1. TaWSSe₃ (P3m1), Fe at the W position, 1 in 4: LDA mean density of states in a window of roughly ±0.4 eV centred on EF 0.528 states/eV per atom, spin polarization around the Fermi energy 15.51 %, total magnetic moment per cell 1.8 μB, largest local spin magnetic moment μ_spin 1.736 μB
2. lacunar spinel GaNb₄Se₈, neutral Ga interstitial, 26-atom cell: WC mean density of states in a window of roughly ±0.4 eV centred on EF 0.417 states/eV per atom
3. TaMoS₄ (P-6m2), neutral Mo on the Ta site, 24-atom cell: PBE+D3(BJ) mean density of states in a window of roughly ±0.4 eV centred on EF 0.282 states/eV per atom
4. LaZnPt₄ (Cmmm): PBE mean density of states in a window of roughly ±0.4 eV centred on EF 0.402 states/eV per atom
5. Pt₁₀HgPbSi₂ (Pmmm), neutral Si-site vacancy, 28-atom cell: PBE mean density of states in a window of roughly ±0.4 eV centred on EF 0.625 states/eV per atom
6. Ti3WSi8 (Pm), Sn substituting for Si (next to 4 Si and 4 Ti), 1 in 32: PBE mean density of states in a window of roughly ±0.4 eV centred on EF 0.420 states/eV per atom
7. ZrTi₂ (P-6m2): r2SCAN mean density of states in a window of roughly ±0.4 eV centred on EF 1.067 states/eV per atom
8. Hf₂SSe₂Te (Pm), neutral Se on the S site, 24-atom cell: r2SCAN+D3(BJ) (remark: doubtful) mean density of states in a window of roughly ±0.4 eV centred on EF 0.060 states/eV per atom
9. Ag₅CuSn₂ (Pm), Sb at the Sn position (site 2 of 2), 1 in 8: r2SCAN mean density of states in a window of roughly ±0.4 eV centred on EF 0.257 states/eV per atom
10. TaPt₃ (Pmmn), Zn at the Pt position (site 2 of 2), 16.7% Zn: PBEsol mean density of states in a window of roughly ±0.4 eV centred on EF 0.450 states/eV per atom
11. GeSi₃C₃Sn (P3m1), N at the C position (next to 3 Si and 1 Sn), 8.33% N: LDA mean density of states in a window of roughly ±0.4 eV centred on EF 0.180 states/eV per atom
12. Ge₃C (P3m1), neutral C-site vacancy, 36-atom cell: SCAN mean density of states in a window of roughly ±0.4 eV centred on EF 0.180 states/eV per atom